Simulation summary

crystal  space group  case  functional  result
ZnCdGe$_2$P$_4$  No. 82  interstitial aluminum (Al$_{i}$)  r2SCAN, against HSE06's band edges  donor ionization energy 0.41 eV; acceptor ionization energy 1.43 eV; ionisation energy of the defect's deepest level with respect to the closer band edge 0.86 eV
In$_2$NiO$_4$  No. 74  (110) surface plane  r2SCAN  ionization potential 4.9 eV
AgKSe  No. 129  -  HSE06  computed band gap 1.4 eV
Al$_2$Fe$_3$Si$_3$  No. 2  (010) surface plane, nonmagnetic calculation  r2SCAN  vacuum work function 4.8 eV
KTl2BSe3  P21/m  (021) surface  r2SCAN+rVV10  γ$_{surf}$ 0.3 J m⁻²
ZrMgN$_2$  No. 141  -  HSE06  computed band gap 1.6 eV
MoY$_3$O$_6$  No. 148  -  HSE06  computed band gap 3.2 eV
Nb2W3Mo4  I4/mmm  (110) surface  r2SCAN  vacuum work function 4.6 eV
GaO(CH$_4$N$_2$)(CH$_4$PO$_3$N$_2$)(CH$_5$PO$_3$N$_2$)$_2$(OH)$_2$  No. 1  -  r2SCAN+rVV10  bulk modulus B 26 GPa
SnZnK$_2$Se$_4$  No. 121  -  HSE06  computed band gap 2.8 eV
CaNb2N4  Pnma  -  r2SCAN  E$_{form}$ -1.3 eV per atom
AuNi$_4$Sc  No. 216  (100) surface plane  r2SCAN  γ$_{surf}$ 2.1 J m⁻²
TiZr$_4$SiSb$_2$  No. 140  (110) surface plane  r2SCAN  γ$_{surf}$ 1.4 J m⁻²
NaCuHfSe3  Pnma  neutral Se vacancy, Se-rich  r2SCAN+rVV10  formation enthalpy 3.1 eV
NaRbO  No. 129  -  r2SCAN+rVV10  atomic volume 17 A^3/atom
Al$_{35}$PdN$_{36}$  No. 156  -  r2SCAN  D$_{calc}$ 3.41 g/cm3; signed distance to the hull of all other phases (positive above) 58 meV per atom; cohesive energy 5.73 eV per atom
HgLiPS$_4$  No. 82  -  optB86b-vdW  magnetic moment 0.0 μB per atom
Fe$_2$Sr$_3$O$_5$  No. 71  -  HSE06  magnetic moment 0.0 μB per atom
AgCu$_4$Er  No. 216  -  r2SCAN+rVV10  bulk modulus B 130 GPa
BiRhTe  P213  -  r2SCAN+rVV10  atomic volume 23 A^3/atom
CuZrGe  No. 62  (210) surface plane  r2SCAN  vacuum work function 4.2 eV
RuMnBa$_2$O$_6$  No. 12  -  HSE06  computed smallest valence-to-conduction band separation at the same k-point 2.02 eV; D$_{calc}$ 6.58 g/cm3; signed distance to the hull of all other phases (positive above) -6 meV per atom
MgBa$_{15}$Te$_8$O$_{40}$  No. 1  -  r2SCANh  magnetic moment 0.0 μB per atom
Ti$_8$C$_5$  No. 166  -  PBEsol  magnetic moment 0.0 μB per atom